First-principles data

Within MACE-MPA-0 (machine-learned potential), lithium tantalum niobium oxide (Li2TaNbO6) (R3) is found to have a formation energy of -2.76 eV per atom. Within LAK, rhombohedral BiAlO3 (remark: doubtful: it includes the strain energy of another functional's geometry) is found to have a formation energy of -2.30 eV per atom. K2CdPbPSb (Pc) (2:2 superlattice) was studied in PBE, where its formation energy equals -0.27 eV per atom. Within PET-OMAD-S+D3(BJ) (machine-learned potential), cesium calcium bromide (CsCaBr3) (P63/mmc) is found to have a formation energy of -2.24 eV per atom. InAlSbP (Pmm2) was studied in PET-OMat-S (machine-learned potential), where its formation energy equals -0.21 eV per atom. CsSnBrCl2 (P4/mmm) was studied in PW91+SOC (remark: doubtful: it includes the strain energy of another functional's geometry), where its formation energy equals -1.43 eV per atom. barium tantalum oxide (BaTaO3) (Pm-3m) was studied in PBEsol, where its formation energy equals -2.99 eV per atom. Zn2SSe (P3m1) was studied in PET-MAD-S 1.6 (machine-learned potential), where its formation energy equals -0.93 eV per atom. Within rSCAN, B2TaNbO8 (Pmma) (2:2 superlattice) (remark: doubtful: it includes the strain energy of another functional's geometry) is found to have a formation energy of -2.87 eV per atom. Within PBE, In2Ga4AsPSb4 (P3m1) (2:2 superlattice) (remark: doubtful: it includes the strain energy of another functional's geometry) is found to have a formation energy of -0.18 eV per atom. Within PBEsol, Zr2Ta2C2PN (P4/mmm) (1:1 superlattice) is found to have a formation energy of -0.83 eV per atom. AlInGa2Sb4 (P3m1) (2 + 2 superlattice) was studied in PBE, where its formation energy equals -0.12 eV per atom. Within PBE+D3(BJ), niobium molybdenum sulfide (NbMoS4) (Cm) is found to have a formation energy of -1.08 eV per atom. Within r²SCAN, Hf2PtAl (Pmmm) is found to have a formation energy of -0.70 eV per atom. Within r²SCAN, tin platinum sulfide (SnPtS4) (C2/m) (remark: doubtful: it includes the strain energy of another functional's geometry) is found to have a formation energy of -0.50 eV per atom. Within PBEsol, strontium hafnium tantalum oxide (Sr2HfTaO6) (P4/mmm) (1:1 superlattice) is found to have a formation energy of -3.22 eV per atom.